the dissociation of gaseous RuCl2(CO)2 into RuCl2(CO) and CO was studied in PBE0-D3(BJ)//ωB97X-D3(BJ) (remark: not checked against measurements), where its bond dissociation energy at 0 K equals 1.69 eV.
H_O (one H on an O site) in amorphous In-Ga-Zn oxide with In:Ga:Zn = 5:1:6 (mean value over the sites) was studied in HSE06 (relaxed in HSE06) + transition-state theory with r2SCAN prefactors (remark: a learned potential made the glass; not checked against measurements; in r2SCAN it would probably ionise first at some sites), where its log10 of the hop rate (s⁻¹) for the lowest-barrier H jump between metal atoms, charge state +1, 100 °C equals -5.6, its log10 of the hop rate (s⁻¹) for the lowest-barrier H jump between metal atoms, charge state +1, 250 °C equals -0.3 and its log10 of the hop rate (s⁻¹) for the lowest-barrier H jump between metal atoms, charge state +1, 400 °C equals 2.7.
Al/Co-terminated CoAl(110) with adsorbed N2 was studied in rev-vdW-DF2, where its d_min(N–Co), adsorbate N to surface Co equals 1.79 Å and its N-N bond length of the adsorbed species equals 1.12 Å.
Within LAK on r2SCAN geometries, a Ga atom (bonded to 4 O; 3.19 Å from the defect) at interstitial H (charge -1; as a hydroxyl; nearest metals Zn at 2.3 Å, Ga at 2.5 Å, Zn at 2.8 Å, Ga at 2.9 Å and Ga at 3.2 Å) in a-InGaZnO4 (remark: such values missed their lab check; a learned potential made the glass; it may ionize in a larger cell; metals trap two of the electrons, and in HSE06 such forms are almost never as stable as charge +1; includes a lasting rearrangement of the glass) is found to have a ⁷¹Ga quadrupole coupling constant (C_Q) of -14.7 MHz.
Within HISS, a Si dangling bond (backed by three Si) near the interface of HfO2/SiO2 on Si(001) (model 2) (0.6 Å into the Si from interface 1, the upper (001) face of Si against SiO2, total charge 0, reaction: Si• + H2 → Si-H + H) (remark: one path at one site in one model; the products have a lower arrangement; the same calculation in HSE06 missed its lab check) is found to have an ETS − EFS of 0.07 eV and a reaction energy ΔEr (EFS − EIS) of 1.04 eV.
Within ωB97M-V with measured sublimation enthalpies, the reaction Ru(tmm)(CO)3(g) + 7 N2O(g) → Ru(s) + 3 CO2(g) + 4 CO(g) + 3 H2(g) + 7 N2(g) (tmm: trimethylenemethane) (remark: this method missed its lab check) is found to have an enthalpy change of the reaction at 298 K of -19.39 eV.
Within HSE06 on r2SCAN+rVV10 geometries, polar o-phase (Pca21) Hf0.5Zr0.5O2 containing uncompensated O vacancies at a site concentration of 1.56% ((001) film, -2% biaxial strain, Hf16Zr16O63 SQS cell, homogeneous polarization switching with polar and spacer layers interchanged) (remark: not checked against measurements) is found to have a ΔEsw (switching barrier) of 57.7 meV per formula unit.
Ta-doped β-Ga2O3 (C2/m, 8.33% of Ga sites substituted, 3.2×10²¹ cm⁻³) (dopants: neutral and periodic, site neighbors: 6 O, lattice: undoped r2SCAN, SOC: off) was studied in LAK on r2SCAN geometries (remark: the same calculation in HSE06 missed its lab check; dopant states pin the Fermi level, so the carrier count is an estimate), where its shift of the absorption onset to higher energy on filling the rigid bands of the undoped host with as many electrons equals 1.498 eV, its Drude effective mass of the dopant-free host with as many conduction electrons, modelled with rigid bands equals 0.513 m_0 and its unscreened plasma energy Ep for an equal density of conduction electrons in the frozen band structure of the undoped crystal equals 2.30 eV.
the nitrogen-on-oxygen substitutional defect in amorphous indium-gallium-zinc oxide (In:Ga:Zn molar ratio of 3:1:2) (at an O site originally bonded to Zn at 1.94 Å, Ga at 1.95 Å, Zn at 2.06 Å, In at 2.24 Å) was studied in DD-PBE0 (remark: a learned potential made the glass; not checked against measurements, and a related check on crystals missed; a single hole may be bound too weakly; one site in one model; may include the glass's own relaxation), where its effective correlation energy U equals -1.04 eV.
Within DFT (LDA), polar orthorhombic (Pca21) Hf0.5Zr0.5O2 with Ce on 12.5% of the cation sites ((001) film at +2% biaxial strain, one quasi-random Hf14Zr14Ce4O64 cell, single domain, axis 1 the long one and 3 along the polarization as counted from fluorite) (remark: not checked against measurements) is found to have a piezoelectric tensor component e33 of -2.32 C/m2, a piezoelectric tensor component e31 of -2.05 C/m2, a piezoelectric tensor component e32 of -1.64 C/m2, a piezoelectric tensor component e15 of -0.34 C/m2 and a piezoelectric tensor component e24 of 0.59 C/m2.
a t-Hf0.5Zr0.5O2 (112) slab in vacuum (P42/nmc, 8 cation layers) (bare 2×1 slab, Hf and Zr on alternating cation planes, indices based on a 3.6 × 3.6 × 5.2 Å unit cell) was studied in one-shot HSE06 on r2SCAN+rVV10 orbitals and geometries (remark: not checked against measurements; it may have no barrier to the lower form; only metastable), where its surface energy γ (mean of both faces) equals 1.60 J m⁻² and its energy with respect to the bulk monoclinic (P21/c) phase equals 583.2 meV per cation.
MoCp(CO)2 adsorbed on Mo(321) was studied in optB88-vdW//rev-vdW-DF2 (remark: the same calculation in rev-vdW-DF2 missed its lab check), where its formation energy taking Mo(s), CH4(g), H2O(g) and H2(g) as the reference states equals 4.72 eV.
The reaction O-H* + O-Ru(C5H5)* → (O)2Ru* + CpH (later ligand exchange; following O-H* + RuCp2 → O-Ru(C5H5)* + CpH; the grafted Ru is bonded to one O and one OH of the surface) on a-SiO2 with 4.1 OH/nm² (1.45 nm² slab cell) was studied in transition-state theory on rev-vdW-DF2//r2SCAN+rVV10 (remark: r2SCAN+rVV10 missed its lab check on barriers; a spin crossing wasn't calculated; may be largely strain; one patch of a glass that a learned potential made; the products lie above the transition state), where its log10(k/s⁻¹) at 100 °C equals 1.2, its log10(k/s⁻¹) at 200 °C equals 3.7, its log10(k/s⁻¹) at 300 °C equals 5.3 and its log10(k/s⁻¹) at 400 °C equals 6.4.
Within harmonic transition-state theory on r2SCAN+rVV10//rev-vdW-DF2, the reaction SiH2F* → SiH2* + F* on Rh(211) (remark: the same calculation in rev-vdW-DF2 missed its lab check on barriers; a bond is so stretched that an adsorbate may be little more than its pieces; only an estimate, as no saddle converged; the slab's lower magnetic state isn't used) is found to have a log10 of the forward rate coefficient in s⁻¹ at 200 °C of -0.4, a log10 of the forward rate coefficient in s⁻¹ at 300 °C of 1.8 and a log10 of the forward rate coefficient in s⁻¹ at 400 °C of 3.4.
The reaction GeH4(g) + H* → GeH3* + H2(g) (exchange with a surface group; the molecule's Ge atom gives one of its own H atoms to the leaving group, and takes the surface's) at a surface Si atom on H-covered Si(001)-2×1 (2.36 nm² cell) was studied in ωB97M-V//r2SCAN+rVV10 with a CCSD(T) cluster correction (remark: not checked against measurements), where its adsorption energy before reaction (negative if bound) equals -0.26 eV, its overall reaction energy, from separated reactants to separated products equals -0.29 eV, its energy change from separated reactants to products still adsorbed on the surface equals -0.33 eV and its E_des of the gaseous product equals 0.04 eV.
Within r2SCAN with HSE06 band edges, a fluorine interstitial defect in BN (F-43m) (remark: a lower state may be missing) is found to have a maximum stable charge state of 1 e and a lowest stable charge state q of -1 e.